Compound	Theory	Remark	Result
Al$_{0.875}$Ga$_{0.125}$Sb/InAs heterostructure on a (001) InAs substrate	HSE06 + spin-orbit coupling	-	conduction-band edge of the second layer above that of the first layer -1.337 eV; valence-band edge of the first layer above that of the second layer 0.279 eV; computed energy gap of the first layer 1.358 eV; computed energy gap of the second layer 0.300 eV
MgSe/Hg$_{0.375}$Zn$_{0.625}$Se heterostructure on a (001) InP substrate	HSE06 + spin-orbit coupling	-	conduction-band edge of the second layer above that of the first layer -1.332 eV; valence-band edge of the first layer above that of the second layer -1.097 eV; computed energy gap of the first layer 3.524 eV; computed energy gap of the second layer 1.094 eV
AlAs$_{0.4375}$Sb$_{0.5625}$/GaAs$_{0.5625}$Sb$_{0.4375}$ heterostructure on a (001) InP substrate	HSE06 + spin-orbit coupling	-	conduction-band edge of the second layer above that of the first layer -0.432 eV; valence-band edge of the first layer above that of the second layer -0.357 eV; computed energy gap of the first layer 1.480 eV; computed energy gap of the second layer 0.690 eV
In0.375Al0.625P/Ge on MgS(110)	HSE06 + spin-orbit coupling	this method failed a lab check: barrier for electrons	conduction-band edge of the second layer above that of the first layer -0.088 eV
AlAs$_{0.5625}$P$_{0.4375}$/In$_{0.3125}$Al$_{0.6875}$P heterostructure on a (001) GaAs substrate	HSE06 + spin-orbit coupling	-	conduction-band edge of the second layer above that of the first layer 0.071 eV; valence-band edge of the first layer above that of the second layer 0.102 eV; computed energy gap of the first layer 1.914 eV; computed energy gap of the second layer 2.087 eV
Ge/Hg0.0625Zn0.75Mg0.1875Se on Ge(110)	HSE06 + spin-orbit coupling	this method failed a lab check: barrier for electrons	conduction-band edge of the second layer above that of the first layer 0.005 eV
Hg$_{0.3125}$Cd$_{0.6875}$S/CdS heterostructure on a (110) CdS substrate	HSE06 + spin-orbit coupling	-	conduction-band edge of the second layer above that of the first layer 0.386 eV; valence-band edge of the first layer above that of the second layer 0.244 eV; computed energy gap of the first layer 1.479 eV; computed energy gap of the second layer 2.109 eV
InAs0.9375P0.0625/In0.8125Al0.1875As0.6875P0.3125 on GaSb(001)	HSE06 + spin-orbit coupling	-	conduction-band edge of the second layer above that of the first layer 0.351 eV; valence-band edge of the first layer above that of the second layer 0.076 eV; computed energy gap of the first layer 0.303 eV; computed energy gap of the second layer 0.731 eV